Formula, Symmetry, Case, Functional, Remark, Result
CeAg₂CsCl₆, R3, -, MACE-MPA-0 (machine-learned potential), -, polycrystalline shear modulus in the Voigt-Reuss-Hill approximation 3.24 GPa; polycrystalline Young's modulus (Hill) 9.19 GPa; C11 26.09 GPa; C12 17.48 GPa; C13 15.96 GPa; C33 23.35 GPa
Mo2W5, R-3m, on the lattice of Ta2W5, HSE, without LO-TO splitting, highest-frequency Γ mode without LO–TO splitting 233 cm^-1
mercuric oxide, R3m, constrained to the CdO lattice, r²SCAN, without LO-TO splitting, highest-frequency Γ mode without LO–TO splitting 396 cm^-1
Al₃RhMg₂, R-3m, -, GGA-PBEsol, -, intrinsic resistivity at 300 K 15.2 μΩ cm